HSE06 run on BiPoF in P-3m1 finished: calculated band gap = 0.53 eV
r²SCAN run on hexagonal ScPtGe in #187 finished: density = 10.00 g/cm³, cohesive energy = 5.63 eV/atom, states at Fermi level = 0.34 per eV per atom
r²SCAN+U run on spinel dicobalt titanate in #227 finished: calculated band gap = 2.54 eV
HSE06 run on tetragonal LiAlO2 (lithium aluminium oxide) in #141 finished: calculated least direct gap = 8.37 eV, density = 3.54 g/cm³, energy above competing phases = 34 meV/atom; vs measured: density = 3.51 g/cm³ (δ)